{"compound": "VN", "space_group": "P6̄m2", "system": "Ag interstitial migration", "method": "RPBE on r2SCAN geometries", "remark": "not checked against measurements", "energy cost of the true interstitial over the most stable form, where it replaces a host atom on its site [eV]": 0.87}
{"compound": "Ta₄N₅", "space_group": "I4/m", "system": "Sb interstitial migration", "method": "optB86b-vdW on r2SCAN geometries", "remark": "not checked against measurements; a lower, disordered structure isn't counted", "energy cost of the true interstitial over the most stable form, where it replaces a host atom on its site [eV]": 0.82}